crystal, case, theory, remark, intensity-weighted harmonic frequency ΣI_iω_i/ΣI_i [cm⁻¹]
"SiO2(101) (α-cristobalite, 4.9 single silanols/nm²)", "band of the umbrella of CH3 bonded to Si (3 modes per cell) at the reacting site before the step O-SiMe3* + ZnEt2 → O-ZnEt* + SiMe3Et (earlier: SiMe3(NMe2) binds at O-H and loses NMe2 as HNMe2), supercell cross-section 1.6 nm²", PBEsol, such values missed their lab check in r2SCAN+rVV10, 1216